{"formula": "MnRuBr6", "sg": "C2/m, no. 12", "case": "-0.8% equibiaxial strain in (010)", "xc": "HSE06", "maximum atom-resolved spin moment [μ_B]": 4.522}
{"formula": "MgAg2MnO4", "sg": "P2/m, no. 10", "case": "-2.25% equibiaxial strain in (001)", "xc": "LDA", "maximum atom-resolved spin moment [μ_B]": 2.639}
{"formula": "Fe6PtPdNi2", "sg": "P4mm, no. 99", "case": "(001)-plane biaxial strain: -4.5%, cell clamped out of plane", "xc": "HISS", "maximum atom-resolved spin moment [μ_B]": 3.282}
{"formula": "CrAuSe4", "sg": "P2/m, no. 10", "case": "spiral magnetic structure, 120° turn angle", "xc": "PBEsol", "maximum atom-resolved spin moment [μ_B]": 2.695, "energy relative to the ferromagnetically initialized state [meV per Cr atom]": -34.87, "near-Fermi-level density of states (DOS, window half-width ≈ 0.4 eV) [states/eV per atom]": 0.215}